Task: estimate the DFT (r2SCAN) result for Sc3Se (Pnma) (remark: the magnetic order is undecided).
Answer: net spin moment 0.00 μB per atom

Q: What does DFT (r2SCAN) give for tetragonal BaMnCuAs2 (P4/nmm, no. 129)?
A: The net spin moment is 0.00 μB per atom.

Task: estimate the DFT (r2SCAN) result for the (10-1) face of monoclinic Sc6GeSe5 (C2/m, no. 12).
Answer: surface energy per unit area 0.60 J/m²

Task: estimate the DD-RSH-CAM with spin-orbit coupling result for chalcopyrite zinc silicon arsenide (I-42d, no. 122).
Answer: calculated E_g 1.70 eV
Experiment gives ZnSiAs2 (I-42d) a band gap of 1.7 eV (chalcopyrite, 300 K, direct).

Task: estimate the DFT (r2SCAN) result for Cu8HfTi15O40 (P1).
Answer: site magnetic moment (max.) 0.66 Bohr magnetons, saturation magnetization 0.00 T and E(lowest non-FM order) − E(FM) -21 meV per magnetic atom

Task: estimate the r²SCAN+rVV10 result for monoclinic niobium triselenide (NbSe3) (P2_1/m, no. 11).
Answer: net spin moment 0.00 μB per atom

Q: What does the study of doping limits (r²SCAN+rVV10, against HSE06's band edges) give for orthorhombic Cu3TaTe2Se2 (Cmm2, no. 35)?
A: The n-type dopability limit below the conduction-band minimum (CBM) is 0.39 eV, the p-type pinning energy relative to the VBM is -0.34 eV and the lower of the n-type and p-type doping limits is -0.34 eV.

Task: estimate the derived from HSE06, and from the study of self-trapping (r²SCAN, with the carrier's self-interaction removed), with any spin-orbit correction result for corundum (alumina).
Answer: calculated separation of the self-trapped hole level from the CBM (any SOC correction included in the gap) 5.82 eV

Task: estimate the r²SCAN+U result for the (11-20) face of rhombohedral CdNiFe4O8 (R3m, no. 160) (remark: with the H2O split).
Answer: adsorption energy of H2O at a cation site -1.77 eV and relative energy of adsorption ΔE_ad(H2O) − ΔE_ad(NH3) at a surface metal or metalloid ion -0.23 eV

Task: estimate the r²SCANh result for Ti15SnS32 (R-3m).
Answer: calculated E_g 0.45 eV

Task: estimate the DFT (r2SCAN) result for the (01-1) surface of Ag5Se3 (P-1).
Answer: surface energy per unit area 0.24 J/m²

Q: What does r²SCAN+rVV10 give for the (100) face of cubic SrRh4Bi12 (Im-3, no. 204)?
A: The E_vac − E_F is 4.21 eV.

Q: What does DFT (r2SCAN) give for the (100) face of monoclinic Ga35CrN36 (Cm, no. 8)?
A: The surface energy per unit area is 1.78 J/m².

Q: What does DFT (r2SCAN) give for monoclinic La2IrO6 (P2_1/c, no. 14)?
A: The net magnetization μ_0M due to spin canting is 13.0 mT.

Q: What does DFT (r2SCAN) give for AgRhTe4 (P2/m)?
A: The net spin moment is 0.00 μB per atom.

Q: What does r²SCAN+rVV10 give for rhombohedral ordered In1.5Al0.5O3 (R-3, no. 148)?
A: The bulk modulus K is 186 GPa.